Calculated properties

We ran r²SCAN on the La-Ag-Au compound La$_{3}$Ag$_{2}$Au$_{9}$ [No. 71] and found that its formation energy is -0.62 eV/atom.
We ran HSE on KAuC$_{2}$ (potassium gold carbide) [No. 123] and found that its computed band gap is 2.77 eV.
We ran r²SCAN on the Rh-Pd compound Rh$_{2}$Pd [No. 164] and found that its plasma frequency is 7.59 eV, its rms Fermi velocity is 4.37 ×10⁵ m/s, its resistivity times mean free path is 4.33 ×10⁻¹⁶ Ω m², its lowest plasma frequency is 6.87 eV, its highest plasma frequency is 7.92 eV and its resistivity times mean free path along best axis is 4.06 ×10⁻¹⁶ Ω m².
We ran r²SCAN on VCoNiRh [Pmmm] (remark: metallic, and in good metals electrons carry most of the heat) and found that its bulk over shear modulus is 1.72, its longitudinal sound speed is 6.37 km/s, its transverse sound speed is 3.64 km/s, its mean sound speed is 4.05 km/s, its Debye temperature is 527 K and its minimum lattice thermal conductivity is 1.5 W/(m K).
We ran r2SCAN+rVV10 on Tl$_{2}$Au$_{2}$P$_{2}$Se$_{6}$ [No. 12] and found that its mean Bader basin volume (Tl) is 29.5 Å³, its mean Bader basin volume (Au) is 25.4 Å³, its mean Bader basin volume (P) is 14.6 Å³ and its mean Bader basin volume (Se) is 28.9 Å³.
We ran r²SCAN on the Y-Mn-Al compound YMnAl [No. 74] and found that its field gradient Vzz (Y) is -2.80 ×10²¹ V/m², its field gradient's asymmetry (Y) is 0.68, its field gradient Vzz (Mn) is 1.15 ×10²¹ V/m², its field gradient's asymmetry (Mn) is 0.59, its quadrupole coupling size (Mn) is 9.17 MHz and its highest NQR line (Mn) is 2.60 MHz.
When the Mg-Ir-Sn compound Mg$_{2}$Ir$_{3}$Sn [No. 65] is calculated with r²SCAN, the formation energy is -0.39 eV/atom.
We ran r2SCAN+rVV10 on C$_{14}$H$_{12}$MnN$_{2}$O$_{4}$S [No. 2] and found that its mean Bader basin volume (N) is 12.9 Å³, its mean Bader basin volume (H) is 5.8 Å³, its mean Bader basin volume (Mn) is 10.8 Å³, its mean Bader basin volume (C) is 9.3 Å³, its mean Bader basin volume (O) is 15.3 Å³ and its mean Bader basin volume (S) is 26.3 Å³.
We ran HSE on Li4FeSnO6 [C2] and found that its computed band gap is 1.52 eV.
When FrTbO2 [P63/mmc] is calculated with r2SCAN shifted to the HSE06 gap, the refractive index at 589 nm (across c) is 2.04 and the refractive index at 589 nm (along c) is 1.97.
When BaBi2CoO2(PO4)2 [P21/c] is calculated with r2SCAN+U, the energy above hull is 0.0 meV/atom, the density is 6.30 g/cm³ and the formation energy with spin-orbit coupling is -2.239 eV/atom.
We ran r²SCAN on the Sc-Ti-Ir compound ScTiIr$_{2}$ [No. 123] and found that its quadrupole coupling size (Ti) is 0.600 MHz and its highest NQR line (Ti) is 0.128 MHz.
We ran r²SCAN on Sr2CaZn2 [P4/mbm] and found that its interband ε2 (3 eV) is 1.2 and its interband ε2 (5 eV) is 2.6.
We ran r²SCAN on NbVWRu [F-43m] and found that its absorption of a small sphere in water (400 to 700 nm) is 8.8 μm²/μm³ and its absorption of a small sphere in water (700 to 1350 nm) is 2.4 μm²/μm³.
We ran r²SCAN on Rh$_{3}$PtGe$_{4}$ (rhodium platinum germanide) [No. 6] and found that its mean Bader basin volume (Rh) is 16.5 Å³, its mean Bader basin volume (Pt) is 19.2 Å³ and its mean Bader basin volume (Ge) is 13.6 Å³.
We ran r²SCAN on RbNaTcF$_{6}$ (rubidium sodium technetium fluoride) [No. 163] and found that its field gradient Vzz (F) is 10.3 ×10²¹ V/m² and its field gradient's asymmetry (F) is 0.08.